Calculated properties

Task: estimate the DFT (PBEsol) result for rhombohedral CoNi<sub>2</sub>Zn(11-20) surface in R-3m (thickness t = 5.0 Å).
Answer: magnetic moment 0.71 μB per atom

Q: What does hybrid DFT (HSE06) give for Ag2CdSiSSe3 in Cm?
A: The computed smallest direct gap is 1.589 eV.

Task: estimate the BEEF-vdW result for monoclinic Ti<sub>4</sub>C<sub>2</sub>O in C2/m.
Answer: density of states within about 0.2 eV of the Fermi level 0.412 states/eV per atom

Q: What does hybrid DFT (HSE06) give for rhombohedral Ta<sub>5</sub>Ni<sub>8</sub> in R-3m (remark: doubtful: it includes the strain energy of another functional's geometry)?
A: The formation energy is -0.17 eV per atom.

Q: What does hybrid DFT (HSE06) give for a neutral O interstitial in MgZn6O7 in Imm2 (28-atom cell, from the pure elements) (remark: doubtful: it includes the strain energy of another functional's geometry)?
A: The formation energy is 1.91 eV.

Task: estimate the vdW-DF-C09 result for orthorhombic AgCuAu<sub>2</sub>Sn<sub>2</sub> in Cmme.
Answer: computed band gap 0.00 eV

Q: What does hybrid DFT (HSE06) give for a substitutional gallium impurity at the germanium site (site 1 of 3) in monoclinic ordered Sn<sub>0.4</sub>Ge<sub>0.6</sub>S<sub>0.4</sub>Se<sub>0.6</sub> in Cm (site fraction 1/9) (remark: doubtful: it includes the strain energy of another functional's geometry)?
A: The substitution energy is -0.21 eV.

Task: estimate the DFT-LDA result for a sheet of AsP5 in Cm (1 layer) (remark: doubtful: it includes the strain energy of another functional's geometry).
Answer: formation energy 0.14 eV per atom